Simulation summary

formula & symmetry & system & functional & remark & ⁴⁵Sc isotropic hfc constant [MHz] & (A$_∥$ − a$_{iso}$)/2 for the ⁴⁵Sc nucleus [MHz] \\
\hline
ordered Hf$_{0.5}$Zr$_{0.5}$O$_2$ & #7 & vacancy-scandium pair (V$_{O}$–Sc$_{Hf}$), polar orthorhombic phase, Hf and Zr in alternate (001) planes, charge +2, spin 1/2, on the O site with 2 Hf and 1 Zr at a mean 2.11 Å, about C1 symmetry, nucleus: Sc with 6 O at 2.05 to 2.24 Å, part of the defect, 2.24 Å from the atom with the most spin & PBEsol on HSE06 geometries & transition-metal guests' couplings missed their lab check & -6.46 & 1.09 \\
HfO$_2$ & #29 & vacancy-scandium pair (V$_{O}$–Sc$_{Hf}$), charge +2, spin 1/2, on the O site with 3 Hf at a mean 2.10 Å, about C1 symmetry, nucleus: Sc with 6 O at 2.05 to 2.26 Å, part of the defect, 2.26 Å from the atom with the most spin & HSE06 & transition-metal guests' couplings missed their lab check; the electron may be partly the host's own & -8.79 & 0.93 \\
4H-SiC & #186 & scandium-scandium pair (Sc$_{Si}$–Sc$_{Si}$), 4H polytype, charge -1, spin 1/2, on the quasi-cubic site of Si and the quasi-cubic site of Si, about C1 symmetry, nucleus: Sc with 4 C at 2.09 to 2.14 Å, part of the defect, 2.09 Å from the atom with the most spin & HSE06 & transition-metal guests' couplings missed their lab check & 32.2 & 28.4 \\